Simulation summary

We ran r2SCAN+rVV10 on Ca2Ge2Bi in P4/mbm, tetragonal and found that its optical dielectric constant (real part, 633 nm) is -1.1 and its imaginary permittivity ε″ at 633 nm is 26.

When SbAs2P in R3m, rhombohedral is calculated with r2SCAN+rVV10, the optical dielectric constant (real part, 633 nm) is 8.6 and the imaginary permittivity ε″ at 633 nm is 32.

When PdInGa3 intermetallic in P21/m, monoclinic is calculated with DFT (r2SCAN), the optical dielectric constant (real part, 633 nm) is -21 and the imaginary permittivity ε″ at 633 nm is 33.

When SrAl7 intermetallic in Fm-3m, cubic is calculated with DFT (r2SCAN), the optical dielectric constant (real part, 633 nm) is -35 and the imaginary permittivity ε″ at 633 nm is 34.

We ran DFT (r2SCAN) on YTiN2 (yttrium titanium nitride) in R-3m, rhombohedral and found that its optical dielectric constant (real part, 633 nm) is -0.08 and its imaginary permittivity ε″ at 633 nm is 2.8.

When V4MoRu3 intermetallic in Pmmm, orthorhombic is calculated with DFT (r2SCAN), the optical dielectric constant (real part, 633 nm) is 4.3 and the imaginary permittivity ε″ at 633 nm is 39.

When Mg2CoB6 (magnesium cobalt boride) in Pbam, orthorhombic is calculated with DFT (r2SCAN), the optical dielectric constant (real part, 633 nm) is 10 and the imaginary permittivity ε″ at 633 nm is 13.

We ran DFT (r2SCAN) on NiRhCuIn intermetallic in F-43m, cubic and found that its optical dielectric constant (real part, 633 nm) is -3.7 and its imaginary permittivity ε″ at 633 nm is 18.

We ran DFT (r2SCAN) on Mg3In5Ga3 intermetallic in P-62m, hexagonal and found that its optical dielectric constant (real part, 633 nm) is -36 and its imaginary permittivity ε″ at 633 nm is 16.

We ran DFT (r2SCAN) on Ca3Au9Sn2 intermetallic in Immm, orthorhombic and found that its optical dielectric constant (real part, 633 nm) is -14 and its imaginary permittivity ε″ at 633 nm is 15.

We ran DFT (r2SCAN) on TiNiRhSn intermetallic in I-4m2, tetragonal and found that its optical dielectric constant (real part, 633 nm) is 11 and its imaginary permittivity ε″ at 633 nm is 22.

We ran r2SCAN+rVV10 on GeTeSe in P21/m and found that its optical dielectric constant (real part, 633 nm) is 2.8 and its imaginary permittivity ε″ at 633 nm is 21.

When YRe2 intermetallic in P63/mmc, hexagonal is calculated with DFT (r2SCAN), the optical dielectric constant (real part, 633 nm) is -8.4 and the imaginary permittivity ε″ at 633 nm is 28.

When YPd12B4 (yttrium palladium boride) in Im-3, cubic is calculated with DFT (r2SCAN), the optical dielectric constant (real part, 633 nm) is -5.0 and the imaginary permittivity ε″ at 633 nm is 22.

We ran DFT (r2SCAN) on TaNi2B2 in I4/mmm and found that its optical dielectric constant (real part, 633 nm) is -1.1 and its imaginary permittivity ε″ at 633 nm is 19.

We ran DFT (r2SCAN) on Ti6Pd7Al16 intermetallic in Fm-3m, cubic and found that its optical dielectric constant (real part, 633 nm) is 2.7 and its imaginary permittivity ε″ at 633 nm is 26.